DFT results

[rev-vdW-DF2] (CH3)2NNH2* → N(CH3)2* + NH2* on the Ru(0001) surface with 1.3 PhEt nm⁻² preadsorbed, 1.59 nm² cell, PhEt: ethylbenzene: N···N distance in the TS, breaking bond = 1.88 angstrom, transition-state imaginary-mode wavenumber with immobile slab atoms, sign dropped = 380 cm^-1, net atomic Bader charges summed over the adsorbate in the transition state = -0.15 e, zero-point energy correction to the forward activation energy = -0.10 eV